According to G0W0@r²SCAN, BiGaGe$_{7}$O$_{18}$ in P4$_{2}$nm has an onset energy of fast impact ionization for holes (G0W0) of 6.6 eV, a G0W0 electron lifetime at 15 eV above the CBM of 6.02 fs and a calculated G0W0 quasiparticle gap used in the ionisation rate calculation of 2.59 eV.